- single gas-phase pair of neutral Ni and Ba atoms, most stable electronic state found: scalar-relativistic r2SCAN E(HOMO) at a distance of 0.3 Å -4.05 eV, E(HOMO) at a distance of 0.35 Å -5.84 eV, E(HOMO) at a distance of 0.4 Å -1.72 eV, E(HOMO) at a distance of 0.45 Å -2.69 eV, E(HOMO) at a distance of 0.5 Å -3.63 eV, E(HOMO) at a distance of 0.6 Å -2.87 eV
- ZrO2 (P4_2/nmc), tetragonal structure, in shear on (010) along [001], other stresses relaxed: RPBE (remark: the crystal gave way at the first strain) true stress in shear at 0.35% strain -0.07 GPa
- amorphous Al2O3 network, reaction Al-O + HCl → Al-Cl + H-O of one molecule with one Al-O bond, attack on Al bonded to 5 O, cleaving one typical 1.83 Å bond to O that links 3 Al, at 98° and 107° to that bond: PBE0-D3(BJ) on r2SCAN+rVV10 geometries (remark: a learned potential made the glass; the molecule falls apart with no barrier; the attacked bond doesn't fully break) calculated Γ-point band gap of the product supercell 5.88 eV
- gaseous ZrFCl2, name: dichlorofluorozirconium: PBE0-D3(BJ)//ωB97X-D3(BJ) vertical ionization energy 8.13 eV
- t-phase ZrO2 (space group P42/nmc) with 6.25 cation% Si and 6.25 cation% Sn, 0 GPa, Zr28Si2Sn2O64 quasirandom supercell, single configuration: DFT-r2SCAN (remark: the same calculation in r2SCAN+rVV10 missed its lab check; the tetragonal cell is distorted, and is tetragonal only on average; the cell is held, and may deform if free) direction-averaged clamped-strain static permittivity 39.6, lowest eigenvalue of the clamped static dielectric tensor 18.4, intermediate principal static dielectric constant at constant strain 45.6, largest principal static relative permittivity ε^S 54.7
- Sc3As2 (Pnma), r2SCAN-relaxed structure, b < a < c: LAK ballistic-limit conductance per cross-sectional area, current crossing the (111) plane 0.306 ×10¹⁵ S/m²
- [HfCl6]²⁻ dissolved in water, singlet with an octahedral ligand arrangement: B3LYP-D4/C-PCM with no outer waters highest vibrational wavenumber in the harmonic approximation 308 cm^-1
- polar o-HfO2 with 6.25% of the cations replaced by Si, coherent with the (111) plane of the polar phase at -1% biaxial strain, in its own most stable orientation, one SQS supercell (Hf30Si2O64): r2SCAN+rVV10 (remark: not checked against measurements) energy referenced to the polar Pca21 film 0.0 meV per formula unit